DFT results

Formula  System  Method  Remark  Energy of the most strongly bound state found (relative to the separated reactants) [eV]  Reaction energy (from the most strongly bound state found to the separated products) [eV]
HfF4(100) with one added HfF4 unit  ligand transfer F* + HCl → Cl* + HF, which hands Cl to the added Hf atom (originally bonded to 6 F), 1.52 nm² cell  RPBE//r2SCAN+rVV10  not checked against measurements  -0.11  0.46
six-coordinate site of α-AlF$_{3}$(01-12)  ligand transfer F* + SiBr4 → Br* + SiFBr3, which hands Br to a top Al atom (originally bonded to 6 F), 1.92 nm² surface cell  RPBE//r2SCAN+rVV10  not checked against measurements  0.05  -0.02
GaF$_{3}$(01-12) slab at its fivefold-coordinated site  ligand transfer F* + AlCl(CH3)2 → CH3* + AlFCl(CH3), which hands CH3 to a top Ga atom (originally bonded to 5 F), 2.01 nm² surface cell  r2SCAN+rVV10  not checked against measurements  -3.23  2.84